First-principles data

Crystal, System, Functional, Remark, "Core-level Zr 3d5/2 binding energy (from the vacuum level of the adsorbate-free surface, calibrated to one measured line) [eV]"
"hydroxylated monoclinic ZrO2(001), with 7.5 bridging OH per nm²", "surface Zr atom (bonded to 6 O, and to N of the adsorbate; 1.0 Å below the adsorbate-free surface's top heavy atom) beside the adsorbed product of the step O-H* + Zr(NEtMe)4 → O-Zr(NEtMe)3* + HNEtMe, coverage 0.93 per nm²", PBEsol ΔSCF on r²SCAN+rVV10 geometries, "its lab check passed, but had no case like this; its calibration, in a metal, may not carry over; the product may have lower forms; less sure for a transition metal in a compound", 186.17